Simulation summary

| compound | symmetry | system | theory | remark | result |
|---|---|---|---|---|---|
| La₂FeRhO₆ | R-3 | - | PBEsol | - | calculated electronic band gap 0.36 eV |
| indium(III) sulfide (In₂S₃) | R-3c | -0.75% uniaxial strain along [0001] | PBEsol | - | electron effective mass 0.07 m0 |
| Fe5Si | P-62m | - | PBEsol | - | ΔH_f -0.18 eV/atom |
| Nb₃Cr₃C₂N₄ | P3m1 | - | r²SCAN | - | magnetic moment 0.58 μB/atom |
| ZnN | F-43m | - | r²SCAN | - | D(E) averaged from about 0.2 eV below to about 0.2 eV above E_F 0.752 states/eV per atom; mean Fermi speed 4.669 10⁵ m/s |
| MoSnS₂Te₂ | P-3m1 | - | LDA | - | ΔH_f -0.33 eV/atom |
| Cs3K2AgSb2 | R-3m | - | r²SCAN | - | volume 41.9 Å^3/atom |
| CHN₅Te₃ | Cc | - | PBEsol | - | D(E) averaged from about 0.4 eV below to about 0.4 eV above E_F 0.220 states/eV per atom |
| TeAsCl | P3m1 | - | HSE06+D3 | - | volume 26.8 Å^3/atom |
| VPt₂S₆ | P-3m1 | - | rev-vdW-DF2+SOC | - | D(E) averaged from about 0.2 eV below to about 0.2 eV above E_F 0.290 states/eV per atom; largest atomic spin magnetic moment 1.206 Bohr magnetons; maximum absolute local orbital moment 0.024 Bohr magnetons |
| MgZnSn2As4 | Aem2 | - | SevenNet-0 (machine-learned potential) | - | volume 27.6 Å^3/atom |
| HfV₂In | P4/mmm | on the lattice of HfZr2In | r²SCAN | doubtful | mean Fermi speed 2.316 10⁵ m/s |
| Tl2Cu2TiSe4 | C2/m | - | r²SCAN | - | average nearest-neighbor distance at the 6-coordinate Ti site 2.624 Å |
| cubic scandium mononitride | - | +0.75% biaxial strain in the (110) plane | PBEsol | - | D(E) averaged from about 0.2 eV below to about 0.2 eV above E_F 0.029 states/eV per atom; ΔE vs. the undeformed cell 1.887 meV per atom; average in-plane stress (tensile positive) 3.592 GPa |
| La₄SbS₇ | P-4m2 | - | GAM | - | calculated electronic band gap 0.00 eV |
| Nb₃Co₂NiSi₃ | P3m1 | -1% uniaxial strain along [0001] | PBEsol | - | volume 14.8 Å^3/atom |
| CoPd₃Pt₃ | R3m | spins alternating (0001) planes | PBEsol | - | volume 14.3 Å^3/atom |
| Sr₂NiAuAl₄ | Amm2 | - | LDA | doubtful: it includes the strain energy of another functional's geometry | ΔH_f -0.51 eV/atom |
| SnSiO4 | P312 | P312 order with 88% unlike pairs | HSE06 | - | volume 19.6 Å^3/atom |
| Pt₃Au₂Ga₂ | R-3m | - | HISS | - | bulk modulus K 162 GPa |
| C₅H₈NO₃PS | P2₁/c | at 4.5 GPa | MACE-MPA-0+D3(BJ) (machine-learned potential) | doubtful: it relaxed to a cell whose proportions differ from the given one's by over 8% | lowest Γ-point phonon frequency excluding acoustic modes (imaginary reported as negative) 65.43 cm-1 |
| Ga₂TeS | R3m | -2% uniaxial strain along [1-100] | HSE06+D3 | - | calculated electronic band gap 1.32 eV |
| ZnSc₂SnO₆ | R3 | - | GW (G₀W₀@r2SCAN) | - | calculated lowest direct band-gap energy E_dir 5.039 eV |
| Ag₂CdSnTeS₂Se | Cm | -1.2% uniaxial strain along [010] | SOGGA | - | ΔE vs. the undeformed cell 0.516 meV per atom; stress along the uniaxial loading direction (positive for tension) -0.483 GPa |